Calculated properties

Within r²SCAN, CaHfO3 (I4/mcm) is found to have an average Bader volume per Ca atom of 12.6 Å^3, an average Bader volume per Hf atom of 9.6 Å^3 and an average Bader volume per O atom of 14.2 Å^3. C<sub>14</sub>H<sub>19</sub>NO<sub>4</sub>S (P2<sub>1</sub>) was studied in r2SCAN+rVV10, where its average Bader volume per C atom equals 9.1 Å^3, its average Bader volume per H atom equals 5.9 Å^3, its average Bader volume per O atom equals 15.4 Å^3, its average Bader volume per N atom equals 12.5 Å^3 and its average Bader volume per S atom equals 24.3 Å^3. SnGeS2 (P21/m) was studied in r2SCAN+rVV10, where its average Bader volume per Sn atom equals 22.3 Å^3, its average Bader volume per Ge atom equals 18.8 Å^3 and its average Bader volume per S atom equals 25.3 Å^3. Ge<sub>4</sub>La<sub>3</sub>Sr<sub>3</sub> (Amm2) was studied in r²SCAN, where its average Bader volume per Sr atom equals 22.5 Å^3, its average Bader volume per La atom equals 29.8 Å^3 and its average Bader volume per Ge atom equals 35.5 Å^3. AuGe<sub>12</sub>P<sub>3</sub>Si<sub>16</sub> (P1) was studied in r²SCAN, where its average Bader volume per Au atom equals 26.3 Å^3, its average Bader volume per Ge atom equals 22.3 Å^3, its average Bader volume per Si atom equals 19.2 Å^3 and its average Bader volume per P atom equals 23.1 Å^3. Within r²SCAN, Fe2Ni9Ag (P4/mmm) is found to have an average Bader volume per Fe atom of 10.1 Å^3, an average Bader volume per Ni atom of 11.2 Å^3 and an average Bader volume per Ag atom of 14.4 Å^3. Na4RuH6 (R-3c) was studied in r²SCAN, where its average Bader volume per Na atom equals 10.1 Å^3, its average Bader volume per Ru atom equals 18.4 Å^3 and its average Bader volume per H atom equals 12.4 Å^3. Within r2SCAN+rVV10, MgSnBi2 (I-42d) is found to have an average Bader volume per Mg atom of 9.2 Å^3, an average Bader volume per Sn atom of 33.4 Å^3 and an average Bader volume per Bi atom of 52.9 Å^3.